PBEsol predicts that GB self-diffusion in hcp Ti (along the (10$\bar{1}$1)[1$\bar{2}$10] symmetric tilt GB) (remark: the same calculation in r2SCAN missed its lab check) has a Ti self-interstitial formation energy of 1.79 eV.